Simulation summary

According to HSE06 hybrid DFT, Zn2BeLi3As3 (space group P3m1) has a theoretical min. direct gap of 2.12 eV.